Simulation summary

We ran r2SCAN meta-GGA on Li7TaO6 (R3) (+2.4% uniaxial strain along [0001]) and found that its volume is 9.2 Å³/atom. When LuScB2O6 (R-3, no. 148) is calculated with r2SCAN meta-GGA, the lowest optical phonon at the zone centre (negative if imaginary) is 131.1 cm⁻¹. When SrPtAs2O8 (C2/m) is calculated with r²SCAN+D3(BJ)-ATM, the hole mass (harmonic mean over directions) is 2.541 m_e. When Cu2Hg2In2Te3S3 (P1, no. 1) is calculated with MACE-MPA-0 (machine-learned potential), the transverse speed of sound in a polycrystal is 1.567 km/s and the elastic Debye temperature is 171.8 K.